SiHCl3 adsorbate on the NiSi(111) slab with mixed Ni–Si termination and a pre-existing Ni adlayer of 7.8 atoms/nm², slab area 1.16 × 10⁻¹⁴ cm² per cell | rev-vdW-DF2 (remark: an adsorbed state may be short-lived; it may split as it lands) | net Bader charge on the adsorbate: -0.28 e | work function change on adsorption: 0.30 eV | highest harmonic wavenumber of the adsorbate: 1688 cm-1
a free-standing (10-10) film of 6 cation layers cut from wurtzite (P63mc) AlN, 3×2 cell, bare, doped with 1 Lu for Al per 92 Å² cell, dopants in the outermost cation layer | LDA on r²SCAN+rVV10 geometries (remark: not checked against measurements) | solution energy (taking up rock-salt LuN and giving off wurtzite AlN): 0.142 eV per Lu | change on doping in the vacuum-level step (face near the dopants minus far face): -0.68 eV